1. hexagonal La₂O₃ [P3̄m1, #164], O–Y defect pair (Oᵢ–Y_La): PBE0 transition level ε(2+/0) measured from the VBM 1.47 eV, transition level ε(0/2−) measured from the VBM 2.69 eV
2. H-LaBO₃ [P2₁/m, #11], Si on the B site: r2SCAN with HSE06 band edges transition level ε(1+/1−) measured from the VBM 3.80 eV, transition level ε(1+/1−) measured down from the CBM 2.46 eV